Simulation summary

flake-C10 adsorbed on Mo(321) (flake-C10: two fused rings of six bare carbon atoms) was studied in rev-vdW-DF2, where its nearest surface Mo distance from adsorbate C equals 2.16 Å and its d_max(C-C) within the adsorbate equals 1.50 Å.